DFT results

Crystal & Space group & System & Method & Remark & Calculated band gap [eV] & observed \\
\hline
RhCoRu$_2$Ni$_2$ & Cm & - & HSEsol & - & 0.00 & - \\
Ba$_2$Sn$_3$PbTe$_6$ & Cm & - & HSE & - & 1.29 & - \\
MnSnS4 & P2/m & sheet, 1 layer & rVV10 & doubtful: the gap is so narrow that the bands may be crossed or inverted & 0.04 & - \\
AgHgSI & Pmma & - & AM05 & - & 1.19 & - \\
HfTiSi(010) surface & Pnma & 5.5 Å slab & GGA-PBEsol & - & 0.00 & - \\
CdZnSiO$_4$ & P2/m & - & HSEsol & - & 3.06 & - \\
K2TiF5 & Immm & - & HSE & - & 2.82 & - \\
CaRhGeSi$_2$ & I4mm & - & HSE & - & 0.00 & - \\
θ-aluminum(III) oxide(100) surface & C2/m & 11.5 Å slab & HSE06@PBE & - & 6.28 & bulk Al2O3 (θ, C2/m): band gap = 7.4 eV \\
CoNiAl$_{12}$ & P-1 & - & BLYP & - & 0.00 & - \\
Pt2AgGa2 & P4/mbm & (100) surface, 11.1 Å film & HISS & - & 0.00 & - \\
La5Ga2 & Ibam & - & HSE & - & 0.00 & - \\
Hf2As & P-62m & - & HSE12 & - & 0.00 & - \\
TaNbC(11-20) surface & P3m1 & 6.2 Å slab & optB86b-vdW & - & 0.00 & - \\
HfNbZr$_2$Ti$_4$As$_4$ & Amm2 & - & GGA-PBEsol & - & 0.00 & - \\
ordered MgS$_{0.5}$Te$_{0.5}$(110) surface & I-42d & 4.3 Å slab & HSE & - & 3.91 & - \\
Zr$_6$VGa$_2$(10-10) surface & P-62m & 6.5 Å slab & HSE & - & 0.00 & - \\
Gd2S3-type Sc2O3 & Pnma & (100) surface, 5.6 Å film & r2SCAN+rVV10 & - & 3.99 & bulk Sc2O3 (bixbyite, Ia-3): band gap = 6.3 eV \\
Sr$_2$CaAg$_3$(11-20) surface & P-3m1 & 8.0 Å slab & GGA-PBEsol & - & 0.00 & - \\
NpAs & Fm-3m & (001) surface, 14.3 Å film & DFT-LDA & - & 0.00 & - \\
ordered CaNbSn$_{0.75}$Ge$_{0.25}$ & Amm2 & - & r²SCAN & - & 0.00 & - \\
ordered Hg$_{0.25}$Zn$_{0.75}$S$_{0.75}$Se$_{0.25}$ & Cm & - & SCAN+rVV10 & - & 0.49 & - \\
CaYPt$_4$Sn$_2$(11-20) surface & P-6m2 & 9.0 Å slab & r²SCAN & - & 0.00 & - \\
InGaWO$_6$(100) surface & P-42$_1$m & 9.4 Å slab & r²SCAN & - & 2.07 & - \\